DFT results

1. α-cristobalite SiO2(101) with 4.9 single silanols per nm², band of the antisymmetric C-H stretch of CH3 bonded to N (the lower in wavenumber of 2 such; 3 modes per cell) at the reacting site after the step O-SiMe3* + Sn(NMe2)4 → O-Sn(NMe2)3* + SiMe3(NMe2) (earlier: SiMe3(NMe2) binds at O-H and loses NMe2 as HNMe2), 1.6 nm² cell: rev-vdW-DF2 (remark: not checked against measurements; the product may have lower forms) infrared intensity (per cell, field normal to the surface) 10 km/mol
2. non-crystalline Ta3N5, reaction Ta-N + H2S → Ta-SH + H-N of one molecule with one Ta-N bond, one Ta–N bond, d = 2.06 Å, picked to give a low TS energy, attacked Ta with CN(N) = 6, leaving N with CN(Ta) = 3, angles to the bond 100° and 144°, before the molecule approaches: r²SCAN+rVV10 (remark: a learned potential made the glass) Bader charge of the attacked Ta 2.59 e, Bader charge of the leaving N -1.46 e
3. C2H2 adsorbed on the mixed aluminum/iridium-terminated (110) face of IrAl already carrying 15.6 aluminum adatoms per square nanometer, A = 1.02 nm²: rev-vdW-DF2 shortest bond from adsorbate C to surface Al 1.95 Å, C-H bond length within the adsorbate 1.10 Å, C-C bond length within the adsorbate 1.51 Å
4. clean Mo(110) surface, C atom (bonded to O and 3 C; C-O 1.42 Å, C-C 1.53 Å) of intact adsorbed Hf(OtBu)4, adsorbed at a surface density of 0.65 × 10¹⁴ per cm²: r²SCAN on r²SCAN+rVV10 geometries (remark: the hole is probably overscreened in this small cell; a charge-transfer final state, so the main line may lie higher) Bader charge of C (with the core hole, counting its charge) -0.50 e, adsorbate's gain of Bader electrons with the core hole (which overstates the charge transfer) 0.57
5. amorphous oxide of In and Zn in the atomic ratio 1:2, Zn atom (neighbours O at 1.91, 1.98, 2.02 and 2.10 Å; nearest metal In at 2.91 Å; 2.51 Å from the defect) at an O vacancy (charge +2; the missing O was bonded to 1 In and 3 Zn; nearest metals Zn at 2.5 Å, In at 2.8 Å, Zn at 2.9 Å, Zn at 3.0 Å and Zn at 3.1 Å): HSE06 on r²SCAN geometries (remark: such values missed their lab check; a learned potential made the glass) quadrupole coupling C_Q of ⁶⁷Zn 54.2 MHz, field-gradient asymmetry η 0.29
6. an α-In2Se3-type monolayer of Al2SSe2 (Se-Al-S-Al-Se from the bottom), uniform polarization reversal at fixed lattice: r2SCAN (remark: not checked against measurements) switching barrier 204.21 meV per 5-atom cell
7. GaAl7N8 in Cm, Bi on Al's site, an ordered alloy, on the 4b site with 4 N neighbours at a mean 1.89 Å: DD-RSH-CAM (remark: spin-orbit coupling matters here, and is left out) transition level above valence band (+2/+1) 2.51 eV, transition level below conduction band (+2/+1) 3.47 eV, transition level above valence band (+1/0) 3.25 eV, transition level below conduction band (+1/0) 2.74 eV
8. aluminum arsenide in F-43m, #216, pulled along [111] under a steady isostatic pressure of 4 GPa, otherwise free to deform, stress and strain zeroed after pressurization: r2SCAN distance between the Al-As neighbours that the load stretches most (at 0% tensile strain) 2.419 Å, distance between the Al-As neighbours that the load stretches most (at 1% tensile strain) 2.430 Å, distance between the Al-As neighbours that the load stretches most (at 2.5% tensile strain) 2.449 Å, distance between the Al-As neighbours that the load stretches most (at 5% tensile strain) 2.485 Å, distance between the Al-As neighbours that the load stretches most (at 7.5% tensile strain) 2.527 Å, distance between the Al-As neighbours that the load stretches most (at 10% tensile strain) 2.575 Å
9. Ru substituting for Al at the coincidence interface of Al-terminated θ-CuAl2(001) with Ti(0001), one solute per 1.08 nm² of interface, lattice-matched at 3:15 surface cells with a 15° twist, mismatch strain of 0.1% and -3.6% taken up by Ti: r2SCAN (remark: not checked against measurements; an idealized interface, with no sites tried inside the Ti; the partner has distorted; the host has moments that may be an artifact; the interface was relaxed in a higher electronic state; the conductor would break within itself first; the fracture surfaces are metastable) free-surface segregation energy from a substitutional site in bulk CuAl2 (negative if bound) (solute on the Ti fracture surface) 0.08 eV
10. dissociation of adsorbed NH3 into adsorbed NH2 and H on Al(CH3)-precovered Al/Co-terminated CoAl(110) (6.6 Al(CH3)/nm²), A = 0.91 nm²: harmonic transition-state theory on RPBE//rev-vdW-DF2 (remark: the layer rearranges into a higher form than its reference, and a lower one may exist) log10 of the backward rate constant in s⁻¹ (300 °C, per site at unit coverages) 3.2, log10 of the reaction probability per collision from the gas (300 °C, if the layer doesn't block it) -17.7
11. rhombohedral Bi2Te3 in R-3m, H on Te's site, on the 6c site with 3 Bi + 2 Te neighbours at a mean 3.36 Å: r²SCAN+rVV10 Bader charge of the H atom (defect charge +1) -0.34 e, Bader charge of the H atom (defect charge -3) -0.28 e
12. monoclinic zirconia in P21/c, #14, vanadium atom occupying a Zr lattice site, spin state with total moment 0 μB for defect charge +1 and 1 μB for defect charge 0: HISS + one-dimensional multiphonon theory with HSE06 coupling (remark: the host also self-traps holes; depends on where the coupling is taken; such values missed their lab check badly, and real capture can be far faster) direct multiphonon capture cross-section at 300 K (hole capture at charge 0) 3.8e-16 cm²
13. H-terminated Si0.5Ge0.5(100)-(2×1) with one H per dimer atom, etch step (*Ge)(*Si)(*SiH)GeH + H(g) → (*Ge)(*Si)GeH2 + *SiH• (H• breaking the Ge-Si dimer bond, from the Ge side), at a site with one Ge that starts bonded to H at 1.54, Si at 2.40, Si at 2.46 and Ge at 2.44 Å, whose 2.46 Å bond breaks, 1.22 nm² cell: r²SCAN+rVV10 (remark: not checked against measurements; one random arrangement of the alloy) reaction energy (from the separated reactants to the product) -1.20 eV
14. zirconium carbide in Fm-3m, #225, O trapped at a vacancy of Zr: r2SCAN (remark: not checked against measurements; the lone vacancy reconstructs, with host C displaced off the lattice sites) log10 of the vacancies per host atom needed to trap half of the O (100 °C) -58.8, log10 of the vacancies per host atom needed to trap half of the O (400 °C) -32.2, log10 of the vacancies per host atom needed to trap half of the O (800 °C) -19.8
15. bare Pt(111), C atom (in C11H10Co2O5; bonded to O and Co, and to Pt of the surface; one of 3 alike) of the adsorbed product of the step CCTBA → CO* + C11H10Co2O5* (CCTBA dissociates at its Co-C bond), coverage 0.94 per nm²: PBEsol ΔSCF on r²SCAN+rVV10 geometries (remark: its lab check passed, but had no case like this; the program warned about the relaxation's electronic state; the product may have lower forms) core-level C 1s binding energy (from the Fermi level, calibrated to one measured line) 285.87 eV
16. amorphous oxide of Ga and Zn in the atomic ratio 1:1, Ga atom (bonded to 4 O; 2.52 Å from the defect) at an O vacancy (charge +2; the missing O was bonded to 3 Ga; nearest metals Ga at 1.8 Å, Ga at 2.2 Å, Ga at 2.5 Å, Zn at 2.9 Å and Zn at 3.8 Å): r2SCAN (remark: such values missed their lab check; a learned potential made the glass; includes a lasting rearrangement of the glass; the sign means little, as η is near 1) quadrupole coupling C_Q of ⁷¹Ga 31.1 MHz, field-gradient asymmetry η 0.92
17. the reaction SiHCl3* → SiCl3* + H* on Co/Si-terminated CoSi(100) precovered with 1.9 (EtCp) per nm², 1.56 nm² cell: optB88-vdW//rev-vdW-DF2 (remark: the same calculation in rev-vdW-DF2 missed its lab check on clean surfaces' barriers; it binds differently on the clean surface; the clean surface's cell may differ in width; the clean surface's value is doubtful) energy of the transition state less that on the clean surface, both relative to the gas 0.85 eV
18. Mn_Si at the coincidence-site interface between C54 TiSi2(001) and TiN(111) terminated by Ti, 1 solute atom/1.38 nm², supercell matching 7:19 surface cells, rotation θ = 4.2°, ε(TiN) = -3.1%, -3.6%, with a < b < c: r2SCAN (remark: this method missed its lab check; an idealized interface, with no sites tried inside the TiN; may depend strongly on the coverage; the host has moments that may be an artifact; the interface was relaxed in a higher electronic state; the conductor would break within itself first) Rice-Wang change in the work of separation per solute atom (negative if embrittling) (solute on the TiN fracture surface) 0.79 eV, change in the work of separation per area (solute on the TiN fracture surface) 0.09 J/m²
19. Rh(CH2CHCHCH2)Cp adsorbed on Rh(111) precovered with 10.2 O per nm², A = 1.57 nm²: rev-vdW-DF2 shortest bond from adsorbate Rh to surface Rh 2.77 Å, shortest bond from adsorbate C to surface Rh 2.16 Å, longest Rh-C bond length within the adsorbate 2.48 Å, longest C-C bond length within the adsorbate 1.48 Å, Rh-H bond length within the adsorbate 1.83 Å, C-H bond length within the adsorbate 1.15 Å
20. hexagonal La2O3(0001), initially bare, with 5.8 O per nm² each replaced by 2 Br, cell area 1.20 nm²: r²SCAN+rVV10 (remark: a rebuilt layer, which a real surface needn't reach) mean Bader charge before the modification (surface La bonded to 1 Br of the added atoms) 2.08 e, mean Bader charge after the modification (surface La bonded to 1 Br of the added atoms) 2.15 e, mean length of the intact back bonds to O before the modification (surface La bonded to 1 Br of the added atoms) 2.490 Å, mean length of the intact back bonds to O after the modification (surface La bonded to 1 Br of the added atoms) 2.496 Å
21. the gas-phase abstraction AlH(CH3)2 + Br → Al(CH3)2 + HBr: collision-limit rate theory on ωB97M-V//ωB97X-D3(BJ) (remark: no saddle was found, and the real rate may be far lower; the pair may be trapped as a complex) log10 of an upper bound on the rate constant in cm³ molecule⁻¹ s⁻¹ (100 °C, high-pressure limit) -9.6, log10 of an upper bound on the rate constant in cm³ molecule⁻¹ s⁻¹ (200 °C, high-pressure limit) -9.5, log10 of an upper bound on the rate constant in cm³ molecule⁻¹ s⁻¹ (300 °C, high-pressure limit) -9.5, log10 of an upper bound on the rate constant in cm³ molecule⁻¹ s⁻¹ (400 °C, high-pressure limit) -9.4
22. substitutional Ti on Ni sites at the Σ11 (113)[1-10] symmetric tilt grain boundary of fluorite-type NiSi2, solute at the Ni site with the most free volume, 1 atom per 0.72 nm²: r2SCAN (remark: not checked against measurements) segregation energy from its most stable form, off the lattice sites beside an empty Ni site, in bulk NiSi2 (negative if bound) -0.41 eV
23. polar Pca2₁ phase of HfO2 with 9.38 cat.% Ga and 9.38 cat.% V, at zero stress, single quasirandom Hf26Ga3V3O64 supercell without domain walls, tensor axes: 1 long axis, 3 along P (P = 0 in fluorite): PBEsol (remark: not checked against measurements; uncertain, as one strain is very soft; functionals disagree widely) piezoelectric constant d33 -1.0 pm/V
24. gaseous BCpMe2⁻, doublet, anion of: (cyclopentadienyl)dimethylborane: ωB97X-D3(BJ) zero-point energy 4.293 eV
25. hydroxylated monoclinic HfO2(-111) slab carrying 2.3 bridging and 2.3 terminal OH groups per square nanometer, band of the bend of OH bonded to two Hf (the highest in wavenumber of 5 such; one mode per cell) at the reacting site after the step O-H* + TiCl4 → O-TiCl3* + HCl, simulation cell of 1.3 nm²: PBEsol (remark: not checked against measurements; the product may have lower forms) infrared intensity (per cell, field normal to the surface) 0.5 km/mol
26. 4H-silicon carbide, Be-B pair (BeSi–BC), 4H polytype, charge -2, spin 1/2, on the hexagonal site of Si and the quasi-cubic site of C, about Cs symmetry, nucleus: C with 4 Si at 1.88 to 1.91 Å, 3.08 Å from the atom with the most spin: DD-PBE0 on HSE06 geometries isotropic ¹³C hyperfine coupling a 14.8 MHz, axial ¹³C hyperfine coupling b (A∥ = a + 2b) 2.86 MHz, net spin on the atom (in its Voronoi cell) 0.028 electrons
27. CH3OH* → CH3O* + H* on Ru(0001) at a TMM precoverage of 2.9 nm⁻², 1.02 nm² cell, tmm: trimethylenemethane: optB88-vdW//rev-vdW-DF2 (remark: the same calculation in rev-vdW-DF2 missed its lab check on clean surfaces' barriers; it binds differently on the clean surface) energy of the transition state less that on the clean surface, both relative to the gas 0.64 eV
28. monolayer PtS2 on a polar monolayer of α-In2Se3-type Ga2Te3, 2×2 on √3×√3 cells, rotated by 30°, the polar layer strained to fit, the polar layer's dipole towards PtS2, which lies on its fourfold side: optB86b-vdW (remark: not checked against measurements; rough, as the gap is nearly or fully closed) valence band maximum relative to the vacuum above -4.793 eV, conduction band minimum relative to the vacuum above -4.774 eV
29. InAl3P4 in P-43m, interstitial Pt, an ordered alloy: r²SCAN with HSE06 band edges (remark: a lower state may be missing; spin-orbit coupling matters here, and is left out; less sure for a partly filled d or f shell; the host's gap may be too narrow) transition level above valence band (+1/0) 0.69 eV, transition level below conduction band (+1/0) 1.71 eV
30. protonolysis reaction RuOF3I(g) + HI(g) → RuOF2I2(g) + HF(g): transition-state theory with Eckart tunneling on ωB97M-V//ωB97X-D3(BJ) (remark: this method missed its lab check on rates) log10 of the reaction probability per collision (100 °C, high-pressure limit) -10.3, log10 of the reaction probability per collision (200 °C, high-pressure limit) -9.1, log10 of the reaction probability per collision (300 °C, high-pressure limit) -8.2, log10 of the reaction probability per collision (400 °C, high-pressure limit) -7.6
31. amorphous In-Ga-Zn oxide (In:Ga:Zn = 2:3:1), Ga atom (bonded to 4 O at 1.81 to 1.86 Å), defect-free, quenched sample 6: r²SCAN with semicore states (remark: such values missed their lab check; a learned potential made the glass) quadrupole coupling C_Q of ⁷¹Ga -12.3 MHz
32. zinc-blende indium phosphide, Cr atom occupying an In lattice site (CrIn), spin state with total moment 2 μB for defect charge +1 and 3 μB for defect charge 0: DD-r²SCAN (remark: may be a broken-symmetry spin state; such barriers missed their lab check, and real ones can be far lower) Marcus capture barrier (electron capture at charge +1) 1.17 eV, classical capture barrier from the configuration-coordinate curves (hole capture at charge 0) 0.04 eV, Marcus capture barrier (hole capture at charge 0) 0.02 eV